First-principles data

Q: What does PBEsol + Landauer transport give for the CsCl-type NiAl Σ3 (112)[1-10] symmetric tilt boundary with interstitial C (2.49 solute atoms/nm²) (remark: the same calculation in r2SCAN missed its lab check on pure metals' clean boundaries)?
A: The specific resistance added to the clean boundary's is 0.222 fΩ m², the specific resistance is 0.502 fΩ m², the mean electron reflection probability is 34.6 % and the Landauer conductance per area is 0.6878 ×10¹⁵ S/m².

Q: What does r2SCAN give for an O atom (bonded to 4 In; 2.89 Å from the defect) at an O vacancy holding one H (charge +1; as H on metal; the missing O was bonded to 3 In; nearest metals In at 1.9 Å, In at 2.3 Å, In at 2.4 Å, In at 3.4 Å and In at 4.0 Å) in a-In2O3 (remark: such values missed their lab check; a learned potential made the glass)?
A: The quadrupole coupling C_Q of ¹⁷O is 1.15 MHz and the field-gradient asymmetry η is 0.01.

Q: What does r2SCAN give for glide by [0001] on the (10-10) slip plane of cadmium(II) selenide (P6_3mc, hexagonal) (slip between atomic layers separated by 2.51 Å)?
A: The slip vector length is 7.078 Å.

Q: What does PBEsol (partly with r²SCAN force constants) + T-matrix and Boltzmann transport give for F incorporated on the N sublattice in c-boron nitride (q = +2, n_def = 1 × 10²⁰ cm⁻³, no scattering by free carriers) (remark: the same calculation in r2SCAN missed its lab check on dopants that give free carriers; the defect's scattering is probably a little low)?
A: The mean phonon-defect scattering rate (3 THz) is 0.48 ns⁻¹, the mean phonon-defect scattering rate (4 THz) is 2.1 ns⁻¹, the mean phonon-defect scattering rate (6 THz) is 80 ns⁻¹, the mean phonon-defect scattering rate (8 THz) is 71 ns⁻¹, the mean phonon-defect scattering rate (12 THz) is 51 ns⁻¹ and the mean phonon-defect scattering rate (16 THz) is 98 ns⁻¹.

Q: What does r2SCAN give for the complex formed by interstitial H and B incorporated on the Si sublattice in hafnon (hafnium(IV) silicate) (minimum-energy configuration at every charge state) (remark: not checked against measurements)?
A: The lowest principal value of the elastic dipole (positive if it expands the crystal) (charge 0) is -9.7 eV, the middle principal value of the elastic dipole (positive if it expands the crystal) (charge 0) is -6.3 eV and the highest principal value of the elastic dipole (positive if it expands the crystal) (charge 0) is 3.4 eV.

Task: estimate the harmonic transition-state theory on RPBE//rev-vdW-DF2 result for the reaction of adsorbed MoBr2 with adsorbed H to form adsorbed MoBr and adsorbed HBr on the Si-terminated (112) surface of MoSi2 in the tetragonal structure.
Answer: log10 of the forward rate constant in s⁻¹ (200 °C, per site at unit coverages) -5.4, log10 of the forward rate constant in s⁻¹ (300 °C, per site at unit coverages) -2.2, log10 of the forward rate constant in s⁻¹ (400 °C, per site at unit coverages) 0.1 and log10 of the backward rate constant in s⁻¹ (300 °C, per site at unit coverages) 10.4

Q: What does PBEsol give for anatase-type TiO2 with 3 Sc on the Ti sublattice and 1 Sc in interstitial positions per 12 formula units (lowest in energy of the arrangements tried, cell shape and volume relaxed, space group P1, parent anatase cell axes with a ≤ b) (remark: not checked against measurements; the cell is polar, so this may be a frozen ferroelectric's response; includes local shifts around the defects)?
A: The ionic polarization from formal charges is 6.6 μC/cm².

Task: estimate the r²SCAN+rVV10 result for Ir6/Ru(0001) (putative global minimum, unreacted with the surface) (remark: this method missed its lab check; a larger cell may hold a lower, longer shape).
Answer: binding energy per atom against isolated adatoms (positive if bound) 0.70 eV, energy to detach one atom as an isolated adatom 1.38 eV, energy per atom relative to the bulk metal 0.74 eV, binding energy per atom against free atoms (positive if bound) 6.83 eV, energy to split into adsorbed clusters of 4 and 2 atoms 1.98 eV and energy to split into adsorbed clusters of 3 and 3 atoms 1.99 eV